Compound	Symmetry	System	Functional	Remark	Result
Ag5Cl3I2	Immm, No. 71	(001) biaxial strain, ε = +1%	GGA-PBEsol	-	energy difference ΔE with respect to the unstrained lattice 0.722 meV/atom; mean in-plane stress (negative in compression) 0.529 GPa
FeCoNi2	Pmma	-0.8% biaxial strain in the (001) plane	EAM (force field)	-	energy difference ΔE with respect to the unstrained lattice 1.313 meV/atom; mean in-plane stress (negative in compression) -2.502 GPa
PbCdSSe	R3m, No. 160	(10-10) biaxial strain, ε = +1%	GGA-PBEsol	-	energy difference ΔE with respect to the unstrained lattice 1.168 meV/atom; mean in-plane stress (negative in compression) 0.892 GPa
WMoS2Te2	P3m1	+6.75% shear strain between [1-100] and [0001]	PBE+D3(BJ)	-	energy difference ΔE with respect to the unstrained lattice 4.021 meV/atom; shear stress component -0.130 GPa
MnO2	P42nm	+0.5% uniaxial strain along [110]	PET-OMat-S (machine-learned potential)	-	energy difference ΔE with respect to the unstrained lattice 0.301 meV/atom; uniaxial stress (tension positive) 1.879 GPa
rhombohedral TiBaO3	R3m, No. 160	(0001) biaxial strain, ε = +1.5%	PET-MAD-S 1.6+D3(BJ) (machine-learned potential)	-	energy difference ΔE with respect to the unstrained lattice 5.401 meV/atom; mean in-plane stress (negative in compression) 4.322 GPa
InGa3Al2As6	P3m1	-0.5% biaxial strain in the (11-20) plane	PET-OMAD-S (machine-learned potential)	-	energy difference ΔE with respect to the unstrained lattice 0.473 meV/atom; mean in-plane stress (negative in compression) -0.637 GPa
K2SeBr6	Fm-3m, No. 225	-2% [111] uniaxial strain	r2SCAN meta-GGA	-	energy difference ΔE with respect to the unstrained lattice 1.102 meV/atom; uniaxial stress (tension positive) -0.525 GPa
SnCs2Br3I3	Fmm2, No. 42	[001]–[010] shear strain: +4.5%	GGA-PBEsol	-	energy difference ΔE with respect to the unstrained lattice 1.706 meV/atom; shear stress component 0.309 GPa
SnS2	Fd-3m, No. 227	+2% [110] uniaxial strain	GGA-PBEsol	-	energy difference ΔE with respect to the unstrained lattice 1.902 meV/atom; uniaxial stress (tension positive) 1.287 GPa
Ga2Al2SbAs3	Cm	+1.5% biaxial strain in the (010) plane	MACE-MPA-0 (machine-learned potential)	-	energy difference ΔE with respect to the unstrained lattice 4.201 meV/atom; mean in-plane stress (negative in compression) 1.774 GPa
Zn5S4Se	R3m, No. 160	-2.25% [11-20] uniaxial strain	Stillinger-Weber (force field)	-	energy difference ΔE with respect to the unstrained lattice 2.507 meV/atom; uniaxial stress (tension positive) -1.835 GPa
TiGeSi	Fdd2, No. 43	[100]–[001] shear strain: +2.4%	PET-OMAD-S (machine-learned potential)	-	energy difference ΔE with respect to the unstrained lattice 2.366 meV/atom; shear stress component 2.186 GPa
cubic SrTiO3	Pm-3m	-0.5% uniaxial strain along [001]	rigid-ion Morse (force field)	-	energy difference ΔE with respect to the unstrained lattice 0.165 meV/atom; uniaxial stress (tension positive) -0.878 GPa
Mg3Hg2S4Se	R3m, No. 160	(0001) biaxial strain, ε = +1%	GGA-PBEsol	-	energy difference ΔE with respect to the unstrained lattice 1.249 meV/atom; mean in-plane stress (negative in compression) 0.852 GPa
lonsdaleite Si	-	+1% [1-100] uniaxial strain	modified Tersoff (force field)	-	energy difference ΔE with respect to the unstrained lattice 1.097 meV/atom; uniaxial stress (tension positive) 1.746 GPa
WHfO4	P2_1, No. 4	(001) biaxial strain, ε = -1.5%	GGA-PBE	-	energy difference ΔE with respect to the unstrained lattice 3.817 meV/atom; mean in-plane stress (negative in compression) -2.384 GPa
W2NCl8	P-1, No. 2	(001) plane strained biaxially by +2%, remaining dimensions unchanged	rev-vdW-DF2	-	energy difference ΔE with respect to the unstrained lattice 0.817 meV/atom; mean in-plane stress (negative in compression) 0.449 GPa
Mn2SeSO8	Amm2, No. 38	(001) biaxial strain, ε = +1%	CHGNet 0.3.0 (machine-learned potential)	-	energy difference ΔE with respect to the unstrained lattice 0.692 meV/atom; mean in-plane stress (negative in compression) 0.827 GPa
In3GaSe3S	-	sheet, +1.5% biaxial strain in its plane	r2SCAN meta-GGA	-	energy difference ΔE with respect to the unstrained lattice 3.576 meV/atom; average in-plane stress (tensile positive) 1.163 N/m
HfZrNbN3	I4mm	-2% biaxial strain in the (110) plane	GGA-PBEsol	-	energy difference ΔE with respect to the unstrained lattice 21.48 meV/atom; mean in-plane stress (negative in compression) -16.00 GPa
RuMnAs	P-62m, No. 189	(0001) biaxial strain, ε = -2%	MACE-MPA-0 (machine-learned potential)	-	energy difference ΔE with respect to the unstrained lattice 8.729 meV/atom; mean in-plane stress (negative in compression) -4.902 GPa
SnGe2Te3	Cm, No. 8	(100) biaxial strain, ε = -2%	GGA-PBE	-	energy difference ΔE with respect to the unstrained lattice 7.610 meV/atom; mean in-plane stress (negative in compression) -2.057 GPa
GaInSc2O6	R3, No. 146	(0001) biaxial strain, ε = +1.5%	MACE-MPA-0 (machine-learned potential)	-	energy difference ΔE with respect to the unstrained lattice 5.418 meV/atom; mean in-plane stress (negative in compression) 4.830 GPa
W3TaSi8	C2/m, No. 12	+1% [100] uniaxial strain	PET-MAD-S 1.6 (machine-learned potential)	-	energy difference ΔE with respect to the unstrained lattice 1.715 meV/atom; uniaxial stress (tension positive) 4.059 GPa
Ni3Fe2Mn	Pmma, No. 51	+0.75% [001] uniaxial strain	MEAM (force field)	-	energy difference ΔE with respect to the unstrained lattice 0.378 meV/atom; uniaxial stress (tension positive) 1.400 GPa
Ni3PdGe2Si2	Pm, No. 6	(100) biaxial strain, ε = +1.6%	GGA-PBEsol	doubtful	energy difference ΔE with respect to the unstrained lattice 5.077 meV/atom
Cd2SeTe	P3m1, No. 156	(0001) biaxial strain, ε = +1.6%	bond-order (force field)	-	energy difference ΔE with respect to the unstrained lattice 4.164 meV/atom; mean in-plane stress (negative in compression) 1.311 GPa
Mg2Zn3O5	Imm2	+1% uniaxial strain along [100]	rigid-ion Morse (force field)	-	energy difference ΔE with respect to the unstrained lattice 0.323 meV/atom; uniaxial stress (tension positive) 0.863 GPa
LaZn2	Imma	+1.6% biaxial strain in the (001) plane	PET-OMAD-S (machine-learned potential)	doubtful: it relaxed to a cell whose proportions differ from the given one's by over 8%	energy difference ΔE with respect to the unstrained lattice 3.457 meV/atom; mean in-plane stress (negative in compression) 1.669 GPa
Au3In2	P-3m1	+0.5% uniaxial strain along [11-20]	PET-OMat-S (machine-learned potential)	-	energy difference ΔE with respect to the unstrained lattice -0.102 meV/atom; uniaxial stress (tension positive) -0.296 GPa
Si3Ge5	P-43m, No. 215	(001) plane strained biaxially by +1%, remaining dimensions unchanged	GFN1-xTB (tight binding)	-	energy difference ΔE with respect to the unstrained lattice 2.482 meV/atom; mean in-plane stress (negative in compression) 1.617 GPa